First-principles data

formula & space group & functional & result \\
\hline
TlNpSnBr$_6$ & P$\bar{3}$1c & r2SCAN+U & mean Bader basin volume (Tl) 35.0 Å³; mean Bader basin volume (Np) 22.4 Å³; mean Bader basin volume (Sn) 23.8 Å³; mean Bader basin volume (Br) 43.1 Å³ \\
Sc$_2$TiNi$_3$ & Immm & DFT (r2SCAN) & mean Bader basin volume (Sc) 11.4 Å³; mean Bader basin volume (Ti) 10.0 Å³; mean Bader basin volume (Ni) 19.5 Å³ \\